Simulation summary

1. single-layer MoS2 with 2.9 adsorbed O atoms per nm², 1.40 nm² surface cell: r2SCAN+rVV10 (remark: from a provisional projection; this coverage is unstable against its neighbours, or a lower structure was missed) mean ICOHP of the intact back bonds to Mo before the modification (surface S bonded to 1 O of the added atoms) -3.46 eV, mean ICOHP of the intact back bonds to Mo after the modification (surface S bonded to 1 O of the added atoms) -3.53 eV
2. initially bare Mo(100), after adsorbing 7.6 S per nm², 0.79 nm² cell: r2SCAN+rVV10 (remark: from a provisional projection; r2SCAN+rVV10's magnetism here may be an artefact) mean ICOHP of the intact back bonds to Mo before the modification (surface Mo bonded to 1 S of the added atoms) -2.10 eV, mean ICOHP of the intact back bonds to Mo after the modification (surface Mo bonded to 1 S of the added atoms) -1.94 eV